Compound  Case  Method  Remark  ΔH(298 K) of reaction [eV]
reaction MoH2Cp2(g) + 2 CH3CH(CH3)OH(g) → Mo(s) + 2 cyclo[CH2CH2CH2CHCH](g) + 2 CH3C(CH3)O(g)  -  CCSD(T) with measured sublimation enthalpies  -  -0.93
reaction Ru(C6H6)(chd)(g) + 12 HCOOH(g) → Ru(s) + 24 CO(g) + 19 H2(g)  chd: 1,3-cyclohexadiene  ωB97M(2) with measured sublimation enthalpies  the same calculation in ωB97M-V missed its lab check  17.70